Computed values

[Ni(NO3)2(H2O)4](aq) + NO3⁻(aq) ⇌ [Ni(NO3)3(H2O)3]⁻(aq) + H2O, ligand, in any protonation state: nitrate; ωB97M-V/SMD//B3LYP-D4 with no outer waters (remark: this method missed its lab check; the method's mean absolute error on like measurements is 8.1 log units); log10 of the complex formation constant at 25 °C: -0.3; ΔG°_rxn(25 °C): 2.0 kJ/mol
short-circuited Pt(001)/PbTiO3(001)/Pt(001) capacitor with a tetragonal P4mm film, 16 cation planes thick, ending in TiO2 below and PbO above, fcc Pt strained to fit the film, abrupt single-domain model, polarized away from the top interface; r²SCAN+rVV10 (remark: not checked against measurements); mid-film ε⊥ (vs. bulk clamped to the film's in-plane lattice): -2.1 %; average out-of-plane polar cation–anion displacement in the bulk: 0.41 Å
polar Pca2₁ phase of ZrO2 with 3.12 cat.% Mg and compensating vacancies on 1.56% of O sites, (001) thin film under -3% biaxial strain, one quasirandom Zr31MgO63 supercell; r²SCAN+rVV10 (remark: not checked against measurements); εr^S (static, mean): 23.4; out-of-plane static dielectric constant at fixed strain: 27.9; ⟨ε∞⟩: 5.00; ε11^S (static, a = long axis): 19.3; clamped static relative permittivity along b: 22.9; clamped static relative permittivity along the polar axis c: 27.9
amorphous Ga-Zn oxide (Ga:Zn = 2:1), Zn atom (neighbours O at 1.93, 1.95 and 2.04 Å; H at 1.92 Å; nearest metal Zn at 2.95 Å; 1.92 Å from the defect) at an O vacancy holding one H (charge 0; as H on metal; the missing O was bonded to 2 Ga and 1 Zn; nearest metals Zn at 1.9 Å, Ga at 2.0 Å, Ga at 2.5 Å, Ga at 2.7 Å and Ga at 3.2 Å); LAK on r²SCAN geometries (remark: a learned potential made the glass; this form is never the stable one in HSE06); integrated s spin density within the atom's PAW sphere: 0.003 electrons; p-orbital spin population in the atom's PAW sphere: 0.004 electrons; l = 2 spin population in the atom's PAW augmentation sphere: 0.006 electrons
gaseous HfCp2(NH2)2⁻, doublet, anion of: diamidobis(cyclopentadienyl)hafnium; ωB97X-D3(BJ) (remark: more diffuse functions might bind the anion more; the ion is at best metastable); smallest hafnium–carbon internuclear separation (central atom to ligand): 2.488 Å; longest Hf–C distance from the central atom to a ligand: 2.589 Å; Hf–N distance (center to ligand): 2.165 Å; centroid–Hf–centroid angle of the Cp rings: 130 degrees; narrowest Cp-Hf-N angle: 108 degrees; largest Cp(centroid)–Hf–N angle: 109 degrees
gaseous RhF(OH)⁻, triplet, anion of: fluoro(hydroxo)rhodium; PBE0-D3(BJ)//ωB97X-D3(BJ) (remark: the singlet is spin-contaminated, so the true gap is probably about twice this); E(singlet) − E(triplet): 0.38 eV
gas-phase dissociative electron attachment e⁻ + Si(OMe)4 → Si(OMe)3 + OCH3⁻; CCSD(T)//ωB97X-D3(BJ) (remark: not checked against measurements); minimum energy thermochemically required for the reaction at 0 K: 3.88 eV
diamond cubic Si in Fd-3m, Ge on Si's site next to interstitial Si, charge +1, spin 1/2, about Cs symmetry, nucleus: Si with 4 Si at 2.35 to 2.38 Å, 3.06 Å from the atom with the most spin, mean of 2 alike; r²SCAN on HSE06 geometries (remark: this charge is never the stable one); net spin within the atom's Voronoi cell: 0.020 electrons
GaAs (F-43m) with Si on 3.7% of the Ga sites (8.1×10²⁰ cm⁻³), periodic array of neutral dopants, at the undoped r2SCAN lattice, no spin-orbit coupling; TASK on r²SCAN geometries (remark: not checked against measurements; the sampled k-points may miss some valleys); EF − E_CBM of the pure host at equal electron concentration with a homogeneous compensating background charge: 0.686 eV
clean W(110), reaction Ta(NtBu)(NMe2)3 → Ta(NtBu)(NMe2)2* + NMe2* (Ta(NtBu)(NMe2)3 = (tert-butylimido)tris(dimethylamido)tantalum) at a full inhibitor layer of (dimethylamino)trimethylsilane (bound by SiMe3(NMe2) → SiC5H14N* + ½ H2; 2.0 per nm²), 1.48 nm² supercell; r²SCAN+rVV10 (remark: the inhibitors move aside, over an unknown barrier); length of the reacting Ta–N bond in the transition-state structure: 2.87 Å; length of the reacting N–W bond in the transition-state structure: 2.43 Å
the aqueous cleavage of the Si-Br bond of Si(SiH3)3-Br (a cluster model of silicon after a halogen's etch) by F⁻, 3 further explicit waters, etchant at 1 mol/L, associative path; ωB97M-V/C-PCM//B3LYP-D4 (remark: this method missed its lab check; no saddle was found, so a constrained structure stands in for it); Gibbs energy at 25 °C of the second transition state, where the silicon–bromine bond breaks, referenced to infinitely separated reactants: -21.7 kJ/mol
an O vacancy in amorphous In-Ga-Zn oxide (In:Ga:Zn = 1:2:1), 171-atom sample no. 1; HISS (remark: a learned potential made the glass; not checked against measurements); CTL (+2/0) depth from the CBM, most stable site at each charge: 0.14 eV